{"compound": "amorphous InGaZnO_x (In/Ga/Zn molar ratio 1/3/6)", "system": "Zn atom (bonded to 3 O; to 4 O without the defect; 2.57 Å from the defect) at an O vacancy holding two H (charge +2; as one H on metal and a hydroxyl; the missing O was bonded to 2 Ga and 1 Zn; nearest metals Ga at 1.8 Å, Ga at 1.9 Å, Zn at 2.6 Å, Zn at 3.2 Å and Ga at 3.4 Å)", "method": "DFT-r2SCAN", "remark": "not checked against measurements; a learned potential made the glass; without the cell's charged background, about 0.2 eV higher per unit of positive charge; with the core hole its sign may differ", "initial-state chemical shift of the Zn 1s binding energy from its mean in the defect-free film [eV]": 0.78, "Zn 1s binding energy shift in the initial-state approximation, relative to the same atom without the defect [eV]": 0.93}
{"compound": "amorphous In-Zn-O with In:Zn = 1:3", "system": "Zn atom (bonded to 4 O; 2.54 Å from the defect) at interstitial H (charge +1; as a hydroxyl; nearest metals Zn at 2.3 Å, Zn at 2.5 Å, In at 2.6 Å, In at 2.9 Å and Zn at 2.9 Å)", "method": "DFT-r2SCAN", "remark": "not checked against measurements; a learned potential made the glass; includes a lasting rearrangement of the glass; without the cell's charged background, about 0.2 eV higher per unit of positive charge; with the core hole its sign may differ", "initial-state chemical shift of the Zn 1s binding energy from its mean in the defect-free film [eV]": -0.18, "Zn 1s binding energy shift in the initial-state approximation, relative to the same atom without the defect [eV]": 0.13}
{"compound": "amorphous InGaZnO_x (In/Ga/Zn molar ratio 2/1/3)", "system": "Zn atom (bonded to 4 O; 2.78 Å from the defect) at an O vacancy holding two H (charge +2; as one H on metal and a hydroxyl; the missing O was bonded to 3 In and 1 Zn; nearest metals In at 2.1 Å, In at 2.1 Å, Zn at 2.5 Å, In at 2.6 Å and Zn at 3.2 Å)", "method": "DFT-r2SCAN", "remark": "not checked against measurements; a learned potential made the glass; without the cell's charged background, about 0.2 eV higher per unit of positive charge; with the core hole its sign may differ", "initial-state chemical shift of the Zn 1s binding energy from its mean in the defect-free film [eV]": 0.36, "Zn 1s binding energy shift in the initial-state approximation, relative to the same atom without the defect [eV]": 0.10}
{"compound": "amorphous In-Zn-O with In:Zn = 5:1", "system": "Zn atom (bonded to 4 O; 2.24 Å from the defect) at interstitial H (charge -1; as a hydroxyl; nearest metals Zn at 2.2 Å, In at 2.3 Å, In at 2.6 Å, In at 2.8 Å and In at 3.4 Å)", "method": "DFT-r2SCAN", "remark": "not checked against measurements; a learned potential made the glass; it may ionize in a larger cell; metals trap two of the electrons, and in HSE06 such forms are almost never as stable as charge +1; without the cell's charged background, about 0.2 eV higher per unit of positive charge; with the core hole its sign may differ", "initial-state chemical shift of the Zn 1s binding energy from its mean in the defect-free film [eV]": -0.08, "Zn 1s binding energy shift in the initial-state approximation, relative to the same atom without the defect [eV]": -0.11}
{"compound": "amorphous InGaZnO_x (In/Ga/Zn molar ratio 1/3/2)", "system": "Zn atom (neighbours O at 1.92, 1.97, 2.00 and 2.20 Å; nearest metal Ga at 2.89 Å; 2.12 Å from the defect) at an O vacancy (charge +2; the missing O was bonded to 2 Ga and 1 Zn; nearest metals Ga at 1.9 Å, Zn at 2.1 Å, Ga at 2.6 Å, Ga at 3.2 Å and Zn at 3.3 Å)", "method": "DFT-r2SCAN", "remark": "not checked against measurements; a learned potential made the glass; without the cell's charged background, about 0.2 eV higher per unit of positive charge; with the core hole its sign may differ", "initial-state chemical shift of the Zn 1s binding energy from its mean in the defect-free film [eV]": 0.81, "Zn 1s binding energy shift in the initial-state approximation, relative to the same atom without the defect [eV]": 0.88}
{"compound": "amorphous InGaZnO_x (In/Ga/Zn molar ratio 1/1/2)", "system": "Zn atom (bonded to 3 O and 1 H; to 4 O without the defect; 1.92 Å from the defect) at an O vacancy holding one H (charge +1; as H on metal; the missing O was bonded to 2 Ga and 1 Zn; nearest metals Ga at 1.8 Å, Zn at 2.2 Å, Ga at 2.9 Å, Zn at 3.1 Å and Zn at 3.2 Å)", "method": "DFT-r2SCAN", "remark": "not checked against measurements; a learned potential made the glass; includes a lasting rearrangement of the glass; without the cell's charged background, about 0.2 eV higher per unit of positive charge; with the core hole its sign may differ", "initial-state chemical shift of the Zn 1s binding energy from its mean in the defect-free film [eV]": 0.51, "Zn 1s binding energy shift in the initial-state approximation, relative to the same atom without the defect [eV]": 0.95}
{"compound": "amorphous In-Zn oxide (In:Zn = 1:2)", "system": "Zn atom (bonded to 4 O; 3.79 Å from the defect) at an O vacancy holding two H (charge +2; as one H on metal and a hydroxyl; the missing O was bonded to 2 In and 2 Zn; nearest metals In at 2.1 Å, Zn at 2.1 Å, Zn at 2.4 Å, In at 2.8 Å and Zn at 3.0 Å)", "method": "DFT-r2SCAN", "remark": "not checked against measurements; a learned potential made the glass; without the cell's charged background, about 0.2 eV higher per unit of positive charge; with the core hole its sign may differ", "initial-state chemical shift of the Zn 1s binding energy from its mean in the defect-free film [eV]": 0.15, "Zn 1s binding energy shift in the initial-state approximation, relative to the same atom without the defect [eV]": 0.14}
{"compound": "amorphous Ga-Zn-O with Ga:Zn = 1:5", "system": "Zn atom (bonded to 4 O; 3.79 Å from the defect) at an O vacancy holding one H (charge -1; as H on metal; the missing O was bonded to 4 Zn; nearest metals Zn at 1.9 Å, Zn at 2.0 Å, Zn at 2.1 Å, Zn at 2.2 Å and Zn at 3.4 Å)", "method": "DFT-r2SCAN", "remark": "not checked against measurements; a learned potential made the glass; it may ionize in a larger cell; metals trap two of the electrons, and in HSE06 such forms are almost never as stable as charge +1; without the cell's charged background, about 0.2 eV higher per unit of positive charge; with the core hole its sign may differ", "initial-state chemical shift of the Zn 1s binding energy from its mean in the defect-free film [eV]": 0.07, "Zn 1s binding energy shift in the initial-state approximation, relative to the same atom without the defect [eV]": 0.23}
{"compound": "amorphous In-Zn oxide (In:Zn = 1:5)", "system": "Zn atom (bonded to 4 O; 3.92 Å from the defect) at interstitial H (charge -1; as H on metal; nearest metals Zn at 1.7 Å, Zn at 1.8 Å, Zn at 2.2 Å, Zn at 2.7 Å and Zn at 2.7 Å)", "method": "DFT-r2SCAN", "remark": "not checked against measurements; a learned potential made the glass; usually not the lowest form at this charge; without the cell's charged background, about 0.2 eV higher per unit of positive charge; with the core hole its sign may differ", "initial-state chemical shift of the Zn 1s binding energy from its mean in the defect-free film [eV]": 0.31, "Zn 1s binding energy shift in the initial-state approximation, relative to the same atom without the defect [eV]": -0.18}
{"compound": "amorphous InGaZnO_x (In/Ga/Zn molar ratio 10/1/1)", "system": "Zn atom (bonded to 5 O; to 4 O without the defect; 3.19 Å from the defect) at an O vacancy with one H 2.5 Å away (charge -1; as H on metal; the missing O was bonded to 3 In and 1 Ga; the metals nearest to the vacant site are Ga at 1.6 Å, In at 2.1 Å, In at 2.2 Å, In at 2.4 Å and In at 3.6 Å)", "method": "DFT-r2SCAN", "remark": "not checked against measurements; a learned potential made the glass; the structure isn't a minimum in HSE06; metals trap two of the electrons, and in HSE06 such forms are almost never as stable as charge +1; without the cell's charged background, about 0.2 eV higher per unit of positive charge; with the core hole its sign may differ", "initial-state chemical shift of the Zn 1s binding energy from its mean in the defect-free film [eV]": -0.09, "Zn 1s binding energy shift in the initial-state approximation, relative to the same atom without the defect [eV]": -0.12}
{"compound": "amorphous Ga-Zn oxide (Ga:Zn = 1:2)", "system": "Zn atom (bonded to 4 O; 3.30 Å from the defect) at an O vacancy holding one H (charge +1; as H on metal; the missing O was bonded to 2 Ga and 1 Zn; nearest metals Ga at 2.1 Å, Zn at 2.3 Å, Ga at 2.4 Å, Ga at 3.0 Å and Zn at 3.2 Å)", "method": "DFT-r2SCAN", "remark": "not checked against measurements; a learned potential made the glass; includes a lasting rearrangement of the glass; without the cell's charged background, about 0.2 eV higher per unit of positive charge; with the core hole its sign may differ", "initial-state chemical shift of the Zn 1s binding energy from its mean in the defect-free film [eV]": 0.08, "Zn 1s binding energy shift in the initial-state approximation, relative to the same atom without the defect [eV]": 0.24}
{"compound": "low-density amorphous InGaZnO4 (4.75 g/cm³)", "system": "Zn atom (bonded to 4 O; 3.27 Å from the defect) at an O vacancy with one H 4.3 Å away (charge +1; as H on metal; the missing O was bonded to 2 In and 1 Ga; the metals nearest to the vacant site are Ga at 1.9 Å, In at 2.4 Å, In at 2.9 Å, Zn at 3.3 Å and Zn at 4.0 Å)", "method": "DFT-r2SCAN", "remark": "not checked against measurements; a learned potential made the glass; without the cell's charged background, about 0.2 eV higher per unit of positive charge; with the core hole its sign may differ", "initial-state chemical shift of the Zn 1s binding energy from its mean in the defect-free film [eV]": 0.64, "Zn 1s binding energy shift in the initial-state approximation, relative to the same atom without the defect [eV]": 0.14}
{"compound": "amorphous In-Zn-O with In:Zn = 1:1", "system": "Zn atom (bonded to 4 O; 2.41 Å from the defect) at an O vacancy with one H 3.4 Å away (charge -1; as H on metal; the missing O was bonded to 3 In and 1 Zn; the metals nearest to the vacant site are Zn at 1.6 Å, In at 1.9 Å, In at 1.9 Å, In at 2.8 Å and In at 3.4 Å)", "method": "DFT-r2SCAN", "remark": "not checked against measurements; a learned potential made the glass; it may ionize in a larger cell; metals trap two of the electrons, and in HSE06 such forms are almost never as stable as charge +1; without the cell's charged background, about 0.2 eV higher per unit of positive charge; with the core hole its sign may differ", "initial-state chemical shift of the Zn 1s binding energy from its mean in the defect-free film [eV]": 0.31, "Zn 1s binding energy shift in the initial-state approximation, relative to the same atom without the defect [eV]": 0.11}
{"compound": "amorphous In-Ga-Zn oxide (In:Ga:Zn = 5:1:6)", "system": "Zn atom (bonded to 4 O; 3.82 Å from the defect) at an O vacancy holding one H (charge +1; as H on metal; the missing O was bonded to 2 In and 2 Zn; nearest metals Zn at 2.0 Å, In at 2.1 Å, In at 2.1 Å, Ga at 3.7 Å and Ga at 3.7 Å)", "method": "DFT-r2SCAN", "remark": "not checked against measurements; a learned potential made the glass; includes a lasting rearrangement of the glass; without the cell's charged background, about 0.2 eV higher per unit of positive charge; with the core hole its sign may differ", "initial-state chemical shift of the Zn 1s binding energy from its mean in the defect-free film [eV]": 0.14, "Zn 1s binding energy shift in the initial-state approximation, relative to the same atom without the defect [eV]": 0.01}
{"compound": "amorphous InGaZnO_x (In/Ga/Zn molar ratio 1/4/1)", "system": "Zn atom (bonded to 4 O; 3.74 Å from the defect) at an O vacancy (charge +2; the missing O was bonded to 1 In and 3 Ga; nearest metals Ga at 2.1 Å, Ga at 2.2 Å, Ga at 2.3 Å, In at 2.5 Å and Ga at 3.1 Å)", "method": "DFT-r2SCAN", "remark": "not checked against measurements; a learned potential made the glass; includes a lasting rearrangement of the glass; without the cell's charged background, about 0.2 eV higher per unit of positive charge; with the core hole its sign may differ", "initial-state chemical shift of the Zn 1s binding energy from its mean in the defect-free film [eV]": 0.61, "Zn 1s binding energy shift in the initial-state approximation, relative to the same atom without the defect [eV]": 0.33}
{"compound": "amorphous InGaZnO_x (In/Ga/Zn molar ratio 2/1/2)", "system": "Zn atom (bonded to 5 O; to 4 O without the defect; 3.03 Å from the defect) at an O vacancy with one H 3.5 Å away (charge -1; as H on metal; the missing O was bonded to 2 In and 1 Zn; the metals nearest to the vacant site are In at 1.6 Å, Zn at 1.7 Å, Zn at 1.8 Å, In at 3.6 Å and Zn at 4.0 Å)", "method": "DFT-r2SCAN", "remark": "not checked against measurements; a learned potential made the glass; metals trap two of the electrons, and in HSE06 such forms are almost never as stable as charge +1; without the cell's charged background, about 0.2 eV higher per unit of positive charge; with the core hole its sign may differ", "initial-state chemical shift of the Zn 1s binding energy from its mean in the defect-free film [eV]": -0.05, "Zn 1s binding energy shift in the initial-state approximation, relative to the same atom without the defect [eV]": -0.31}
{"compound": "amorphous In-Zn oxide (In:Zn = 2:1)", "system": "Zn atom (bonded to 4 O; 2.64 Å from the defect) at an O vacancy holding two H (charge 0; as two H on metals; the missing O was bonded to 1 In and 2 Zn; nearest metals Zn at 2.0 Å, In at 2.1 Å, Zn at 2.3 Å, In at 3.4 Å and In at 3.4 Å)", "method": "DFT-r2SCAN", "remark": "not checked against measurements; a learned potential made the glass; with the core hole its sign may differ", "initial-state chemical shift of the Zn 1s binding energy from its mean in the defect-free film [eV]": 0.00, "Zn 1s binding energy shift in the initial-state approximation, relative to the same atom without the defect [eV]": -0.30}
{"compound": "amorphous Ga-Zn-O with Ga:Zn = 2:1", "system": "Zn atom (bonded to 4 O; 2.34 Å from the defect) at interstitial H (charge -1; as a hydroxyl; nearest metals Zn at 2.3 Å, Ga at 2.4 Å, Ga at 2.5 Å, Ga at 2.7 Å and Ga at 2.8 Å)", "method": "DFT-r2SCAN", "remark": "not checked against measurements; a learned potential made the glass; metals trap two of the electrons; includes a lasting rearrangement of the glass; without the cell's charged background, about 0.2 eV higher per unit of positive charge; with the core hole its sign may differ", "initial-state chemical shift of the Zn 1s binding energy from its mean in the defect-free film [eV]": 0.38, "Zn 1s binding energy shift in the initial-state approximation, relative to the same atom without the defect [eV]": 0.55}
{"compound": "amorphous InGaZnO_x (In/Ga/Zn molar ratio 3/1/2)", "system": "Zn atom (bonded to 4 O; 3.59 Å from the defect) at an O vacancy with one H 4.4 Å away (charge -1; as H on metal; the missing O was bonded to 3 In; the metals nearest to the vacant site are In at 1.5 Å, In at 2.2 Å, Ga at 2.5 Å, In at 2.7 Å and In at 3.5 Å)", "method": "DFT-r2SCAN", "remark": "not checked against measurements; a learned potential made the glass; it may ionize in a larger cell; metals trap two of the electrons, and in HSE06 such forms are almost never as stable as charge +1; includes a lasting rearrangement of the glass; without the cell's charged background, about 0.2 eV higher per unit of positive charge; with the core hole its sign may differ", "initial-state chemical shift of the Zn 1s binding energy from its mean in the defect-free film [eV]": -0.11, "Zn 1s binding energy shift in the initial-state approximation, relative to the same atom without the defect [eV]": 0.05}
{"compound": "amorphous InGaZnO_x (In/Ga/Zn molar ratio 3/2/1)", "system": "Zn atom (bonded to 4 O; to 5 O without the defect; 3.80 Å from the defect) at an O vacancy holding one H (charge -1; as H on metal; the missing O was bonded to 1 In, 2 Ga and 1 Zn; nearest metals Ga at 1.8 Å, Ga at 2.2 Å, In at 2.5 Å, Ga at 3.0 Å and Zn at 3.2 Å)", "method": "DFT-r2SCAN", "remark": "not checked against measurements; a learned potential made the glass; it may ionize in a larger cell; metals trap two of the electrons, and in HSE06 such forms are almost never as stable as charge +1; includes a lasting rearrangement of the glass; without the cell's charged background, about 0.2 eV higher per unit of positive charge; with the core hole its sign may differ", "initial-state chemical shift of the Zn 1s binding energy from its mean in the defect-free film [eV]": 0.53, "Zn 1s binding energy shift in the initial-state approximation, relative to the same atom without the defect [eV]": 0.40}
{"compound": "amorphous Ga-Zn-O with Ga:Zn = 1:1", "system": "Zn atom (bonded to 3 O; 3.96 Å from the defect) at an O vacancy (charge +2; the missing O was bonded to 2 Ga and 1 Zn; nearest metals Ga at 2.7 Å, Ga at 3.2 Å, Ga at 3.3 Å, Zn at 3.4 Å and Ga at 3.5 Å)", "method": "DFT-r2SCAN", "remark": "not checked against measurements; a learned potential made the glass; includes a lasting rearrangement of the glass; without the cell's charged background, about 0.2 eV higher per unit of positive charge; with the core hole its sign may differ", "initial-state chemical shift of the Zn 1s binding energy from its mean in the defect-free film [eV]": 0.97, "Zn 1s binding energy shift in the initial-state approximation, relative to the same atom without the defect [eV]": 0.28}
{"compound": "amorphous InGaZnO_x (In/Ga/Zn molar ratio 1/1/4)", "system": "Zn atom (bonded to 5 O; 3.92 Å from the defect) at an O vacancy holding one H (charge +1; as H on metal; the missing O was bonded to 1 Ga and 2 Zn; nearest metals Ga at 1.8 Å, Zn at 2.1 Å, Zn at 2.8 Å, Zn at 3.2 Å and Zn at 3.3 Å)", "method": "DFT-r2SCAN", "remark": "not checked against measurements; a learned potential made the glass; without the cell's charged background, about 0.2 eV higher per unit of positive charge; with the core hole its sign may differ", "initial-state chemical shift of the Zn 1s binding energy from its mean in the defect-free film [eV]": 0.18, "Zn 1s binding energy shift in the initial-state approximation, relative to the same atom without the defect [eV]": 0.05}